monoclinic (P21/c) HfO2 with Sb on 18.8% of the cation sites and compensating vacancies on 4.69% of the O sites, stress-free, one quasi-random Hf26Sb6O61 cell by r2SCAN+rVV10 -> Q_Bader(Sb), mean 1.99 e, Q_Bader(Hf), mean 2.72 e, Q_Bader(O), mean -1.35 e
tetragonal (P42/nmc) Hf0.5Zr0.5O2 with Sb on 6.25% of the cation sites and compensating vacancies on 1.56% of the O sites, stress-free, one quasi-random Hf15Zr15Sb2O63 cell by r2SCAN+rVV10 (remark: the tetragonal cell is distorted, and is tetragonal only on average) -> Q_Bader(Sb), mean 2.01 e, Q_Bader(Hf), mean 2.73 e, Q_Bader(Zr), mean 2.69 e, Q_Bader(O), mean -1.36 e